DFT results

| Compound | Theory | Remark | Result |
|---|---|---|---|
| non-crystalline AlSiLaOxNy (Al:Si:La = 61:21:18, O:N = 60:40) | r2SCAN+rVV10 | a learned potential made the glass | density 3.87 g/cm³ |
| non-crystalline Al0.62Ta0.23Mg0.15O1.655 | r2SCAN+rVV10 | a learned potential made the glass | density 4.774 g/cm³; Young's modulus 132.461 GPa; mean coordination of the cations 4.907; mean bond length 1.892 Å; formation energy -3.136 eV/atom |
| amorphous Zr58La42 oxide | r2SCAN+rVV10 | a learned potential made the glass | density 5.786 g/cm³; Young's modulus 104.998 GPa; mean coordination of the cations 6.587; mean bond length 2.291 Å; formation energy -3.716 eV/atom |
| non-crystalline Ta0.73Ti0.27O2.365 | r2SCAN+rVV10 | a learned potential made the glass | density 6.79 g/cm³ |
| non-crystalline Ti0.71Pb0.2Nb0.09O1.845 | r2SCAN+rVV10 | a learned potential made the glass | density 5.17 g/cm³ |
| amorphous Ta55Nb45 oxide | r2SCAN+rVV10 | a learned potential made the glass; the cells have voids | density 5.71 g/cm³ |
| non-crystalline Si0.83Al0.17O1.915 | a learned potential | - | density 2.255 g/cm³; number density 67.631 atoms/nm³; mean coordination of the cations 4.010 |
| non-crystalline SiCaOxNy (Si:Ca = 80:20, O:N = 48:52) | r2SCAN+rVV10 | a learned potential made the glass | density 2.84 g/cm³ |
| non-crystalline HfAlZrOxNy (Hf:Al:Zr = 71:19:10, O:N = 74:26) | r2SCAN+rVV10 | a learned potential made the glass | density 8.44 g/cm³ |
| non-crystalline Si0.71Mg0.29O1.71 | r2SCAN+rVV10 | a learned potential made the glass | density 2.52 g/cm³ |
| non-crystalline SiMgOxNy (Si:Mg = 90:10, O:N = 75:25) | r2SCAN+rVV10 | a learned potential made the glass | density 2.49 g/cm³ |
| amorphous Hf69Zr20Al11 oxide | r2SCAN+rVV10 | a learned potential made the glass | density 8.122 g/cm³; Young's modulus 148.001 GPa; mean coordination of the cations 6.224; mean bond length 2.083 Å; formation energy -3.671 eV/atom |
| non-crystalline Ge0.5Te0.3Sb0.1Sn0.1 | r2SCAN+rVV10 | a learned potential made the glass | density 5.68 g/cm³ |
| amorphous Ge21In20P12Se47 | r2SCAN+rVV10 | a learned potential made the glass | density 4.974 g/cm³; Young's modulus 34.314 GPa; mean coordination 3.323; mean bond length 2.564 Å; formation energy -0.300 eV/atom |
| amorphous Zr66.7Ni33.3 | r2SCAN meta-GGA | a learned potential made the glass | density 7.09 g/cm³ |
| non-crystalline Sn0.76Si0.24O2 | r2SCAN+rVV10 | a learned potential made the glass | density 5.43 g/cm³ |
| amorphous Fe74B16Zr10 | r2SCAN meta-GGA | a learned potential made the glass | density 7.29 g/cm³ |
| amorphous Ti72Ba28 oxide | r2SCAN+rVV10 | a learned potential made the glass | density 4.476 g/cm³; Young's modulus 85.188 GPa; mean coordination of the cations 6.332; mean bond length 2.270 Å; formation energy -3.376 eV/atom |
| non-crystalline Zn0.28Ga0.27In0.23Sn0.22O1.47 | r2SCAN+rVV10 | a learned potential made the glass | density 6.046 g/cm³; Young's modulus 112.992 GPa; mean coordination of the cations 4.992; mean bond length 2.024 Å; formation energy -1.782 eV/atom |
| non-crystalline Ge0.44S0.56 | r2SCAN+rVV10 | a learned potential made the glass | density 3.313 g/cm³; Young's modulus 28.505 GPa; mean coordination 2.833; mean bond length 2.303 Å; formation energy -0.211 eV/atom |
| amorphous Co81Nb14Al5 | r2SCAN meta-GGA | a learned potential made the glass | density 8.556 g/cm³; mean coordination 12.42; mean bond length 2.578 Å; formation energy 0.065 eV/atom |
| amorphous La54Si28Ta18 oxide | r2SCAN+rVV10 | a learned potential made the glass | density 5.774 g/cm³; Young's modulus 81.435 GPa; mean coordination of the cations 6.075; mean bond length 2.256 Å; formation energy -3.473 eV/atom |
| non-crystalline Ge0.35Sb0.16Se0.49 | r2SCAN+rVV10 | a learned potential made the glass | density 4.957 g/cm³; Young's modulus 26.896 GPa; mean coordination 2.897; mean bond length 2.535 Å; formation energy -0.115 eV/atom |
| a-Fe0.47Co0.3B0.23 | r2SCAN meta-GGA | a learned potential made the glass | density 7.642 g/cm³; mean coordination 12.185; mean bond length 2.433 Å; formation energy -0.002 eV/atom |
| non-crystalline B0.53P0.26Si0.21O1.865 | r2SCAN+rVV10 | a learned potential made the glass | density 2.24 g/cm³ |
| amorphous Hf87Si13 oxynitride with 31% N | r2SCAN+rVV10 | a learned potential made the glass | density 9.17 g/cm³ |
| amorphous Ge28Sb16Te29Se27 | r2SCAN+rVV10 | a learned potential made the glass | density 5.25 g/cm³ |
| non-crystalline AlLaBaOxNy (Al:La:Ba = 71:15:14, O:N = 68:32) | r2SCAN+rVV10 | a learned potential made the glass | density 4.16 g/cm³ |
| non-crystalline SiCaOxNy (Si:Ca = 84:16, O:N = 35:65) | r2SCAN+rVV10 | a learned potential made the glass | density 2.891 g/cm³; Young's modulus 164.194 GPa; mean coordination of the cations 4.332; mean bond length 1.878 Å; formation energy -1.760 eV/atom |
| non-crystalline Ge0.39Sb0.23S0.38 | r2SCAN+rVV10 | a learned potential made the glass | density 4.375 g/cm³; Young's modulus 35.943 GPa; mean coordination 3.033; mean bond length 2.481 Å; formation energy -0.075 eV/atom |
| non-crystalline Ge0.33Te0.14Se0.53 | r2SCAN+rVV10 | a learned potential made the glass | density 4.50 g/cm³ |
| non-crystalline Ge0.08Sb0.26S0.66 | r2SCAN+rVV10 | a learned potential made the glass | density 3.545 g/cm³; Young's modulus 18.033 GPa; mean coordination 2.513; mean bond length 2.396 Å; formation energy -0.184 eV/atom |